SrV(AsO4)2 (C2/m) | HSE06 | high-frequency dielectric constant ε_∞: 3.51 | real part of the refractive index: 1.87 | birefringence: 0.116 | R (below E_g): 0.092 | electronic polarizability: 17.7 Å³ per formula unit
C4CaMn3O12 (R32) | r2SCAN+U and HSE06 (remark: has imaginary modes) | high-frequency dielectric constant ε_∞: 2.88 | real part of the refractive index: 1.70 | birefringence: 0.194 | R (below E_g): 0.067 | electronic polarizability: 20.3 Å³ per formula unit | highest infrared-active longitudinal optical mode frequency: 1591 1/cm
Ca2O6SbY (Pc) | HSE06 | high-frequency dielectric constant ε_∞: 3.52 | real part of the refractive index: 1.88 | birefringence: 0.032 | R (below E_g): 0.093 | electronic polarizability: 14.2 Å³ per formula unit
AgCaF6Fe (P4_2nm) | r2SCAN+U and HSE06 | high-frequency dielectric constant ε_∞: 2.35 | lattice contribution to the static dielectric constant: 4.70 | real part of the refractive index: 1.53 | birefringence: 0.021 | R (below E_g): 0.044 | electronic polarizability: 9.83 Å³ per formula unit
NbP2Se6 (P1) | HSE06 | high-frequency dielectric constant ε_∞: 8.39 | real part of the refractive index: 2.90 | birefringence: 0.656 | R (below E_g): 0.237 | electronic polarizability: 39.2 Å³ per formula unit
Ca2N3V (C2/c) | HSE06 | high-frequency dielectric constant ε_∞: 5.87 | real part of the refractive index: 2.42 | birefringence: 0.151 | R (below E_g): 0.173 | electronic polarizability: 12.4 Å³ per formula unit
Ba2LaO6Sb (R-3) | r²SCAN | high-frequency dielectric constant ε_∞: 4.01 | lattice contribution to the static dielectric constant: 18.4 | real part of the refractive index: 2.00 | birefringence: 0.021 | R (below E_g): 0.112 | electronic polarizability: 19.3 Å³ per formula unit
Al3CrO6 (Pc) | HSE06 | high-frequency dielectric constant ε_∞: 3.56 | real part of the refractive index: 1.89 | birefringence: 0.026 | R (below E_g): 0.094 | electronic polarizability: 9.69 Å³ per formula unit
O11Pb9Ti (P4) | HSE06 | high-frequency dielectric constant ε_∞: 5.84 | real part of the refractive index: 2.42 | birefringence: 0.191 | R (below E_g): 0.172 | electronic polarizability: 56.1 Å³ per formula unit
La2Mo3O12 (P-421m) | r²SCAN | high-frequency dielectric constant ε_∞: 3.17 | lattice contribution to the static dielectric constant: 5.86 | real part of the refractive index: 1.78 | birefringence: 0.048 | R (below E_g): 0.079 | electronic polarizability: 32.4 Å³ per formula unit
cesium plutonyl chloride (Cs2PuO2Cl4) (C2/m) | HSE06 | high-frequency dielectric constant ε_∞: 2.80 | real part of the refractive index: 1.67 | birefringence: 0.100 | R (below E_g): 0.063 | electronic polarizability: 22.7 Å³ per formula unit
BaSn(BO3)2 (R-3) | HSE06 | high-frequency dielectric constant ε_∞: 2.95 | real part of the refractive index: 1.72 | birefringence: 0.098 | R (below E_g): 0.070 | electronic polarizability: 12.1 Å³ per formula unit